First-principles data

Within LAK on r2SCAN geometries, an O atom (neighbours Ga at 1.84 Å (which has 3 O), Zn at 1.96 Å (4 O), In at 2.07 Å (6 O); 3.0 Å from the defect) at an O vacancy (charge 0; the missing O was bonded to 1 Ga and 2 Zn; nearest metals Zn at 1.5 Å, Ga at 1.6 Å, Zn at 1.8 Å, Zn at 3.4 Å and In at 3.6 Å) in In-Ga-Zn oxide (amorphous, 1:1:4 metal atomic ratio) (remark: such values missed their lab check; a learned potential made the glass) is found to have a C_Q (e²qQ/h) of ¹⁷O of 5.11 MHz and a quadrupolar asymmetry of 0.48.
The reaction Mg-O + H2O → Mg-OH + H-O of one molecule with one Mg-O bond in amorphous MgSiO3 (at one 1.97 Å bond picked for a low transition state and for a low product, with the attacked Mg bonded to 4 O, and the leaving O to 1 Si and 2 Mg at angles of 91° and 141° to the bond) was studied in r2SCAN+rVV10 (remark: this method missed its lab check on reaction energies; a learned potential made the glass; other bonds change too; the search is unsure in glasses with a metal; the attacked bond doesn't fully break), where its reaction energy relative to the gas-phase molecule and the pristine glass (negative = exothermic) equals -1.14 eV.